Computed values

Calculations on a freestanding HfO2 membrane with (111) faces and 5 cation layers, derived from the polar oIII polymorph (Pca2_1) (polar axis: c, adsorbate: O as peroxide, atoms added per face per cell: 1, cell area: 45 Å²) with r2SCAN+rVV10 (remark: not checked against measurements; includes the effect of the field from its faces' net charge) yield a surface excess energy per unit area relative to the parent crystal and gaseous O2 at 0 K, averaged over both sides of 1.792 J/m2, an energy above the monoclinic bulk (space group P21/c), with O2 referenced to the free molecule at 0 K of 547.2 meV per cation and a chemisorption energy per O from O2 as a peroxo species on the bare film (negative when favoured) of 0.081 eV.

Calculations on a freestanding Hf0.5Zr0.5O2 membrane with (111) faces and 5 cation layers, derived from the polar oIII polymorph (Pca2_1) (polar c axis, layer-by-layer Hf/Zr ordering, 3 adsorbed H2O per face per 45 Å² surface unit cell) with r2SCAN+rVV10 (remark: not checked against measurements; includes the effect of the field from its faces' net charge) yield a surface excess energy per unit area relative to the parent crystal and gaseous H2O at 0 K, averaged over both sides of 0.141 J/m2 and an energy above the monoclinic bulk (space group P21/c), with H2O referenced to the free molecule at 0 K of 78.6 meV per cation.

With r2SCAN on r2SCAN+rVV10 geometries, we obtain for a free-standing (010) film of 2 cation layers cut from polar orthorhombic (Pca21) ZrO2 (polar axis c, in-plane lattice relaxed, with areas as cut, bare) (remark: not checked against measurements; the film left that phase as it relaxed, and what it became depends on the search) a slab energy in excess of the bulk crystal divided by the total area of both surfaces of 0.758 J/m2, an excess energy over the monoclinic bulk crystal (space group P21/c) of 683.9 meV per cation and an absolute value of the vacuum-level discontinuity across the film of 0.00 eV.